Computed values

In3Pd2Mg2 (space group C2/m, #12) | LDA | calculated band gap: 0.00 eV
RuRb2Cl5Br (100) surface (space group I4mm, #107), 3.5 Å film | r2SCAN | calculated band gap: 0.52 eV
AgCd2GaSe4 (space group Fmm2) | HSEsol | calculated band gap: 1.29 eV [expt.: AgCd2GaSe4 (phase not stated): band gap 1.7 eV (293 K, approximate value)]
Ni4LaGe2 (101) surface (space group I4/mcm, #140), 13.1 Å film | HSE06 | calculated band gap: 0.00 eV
Y2La3 (space group R-3m, #166) | PBEsol | calculated band gap: 0.00 eV
MnKF4 (010) surface (space group P21/c, #14), 11.5 Å film | HSE06 | calculated band gap: 4.07 eV
Ti4CSb2 (space group I4/mmm) | HSE06 | calculated band gap: 0.00 eV
Al5Rh4Ti (110) surface (space group P4/mmm, #123), 6.3 Å film | r2SCAN | calculated band gap: 0.00 eV
Sc2SbS (11-20) surface (space group R3m, #160), 5.6 Å film | HSEsol | calculated band gap: 0.00 eV
GeTe2 (space group I-42d) | HSE12 | calculated band gap: 0.43 eV [expt.: GeTe2 (phase not stated): optical gap 0.81 eV (film, annealed at 120 °C, partly crystallised, Tauc plot)]
Co2IrW, (010)-oriented film, about 9 Å thick ({10-10} on the underlying hexagonal axes) | HSE06 | calculated band gap: 0.00 eV
IrV2Te6 (010) surface (space group C2/m, #12), 7.9 Å film | HSE06 | calculated band gap: 0.00 eV
Ta2NbMo3 (space group P4/mmm), (110) surface, 9.0 Å film | HSE06 | calculated band gap: 0.00 eV
Ag2CuLiCl4 (space group I-42m, #121) | r2SCAN0 | calculated band gap: 3.62 eV
Sc2S (101) surface (space group P4/nmm, #129), 10.1 Å film | MS-PBEl | calculated band gap: 0.00 eV
Ti2PdNi (space group Pm, #6) | PBEsol | calculated band gap: 0.00 eV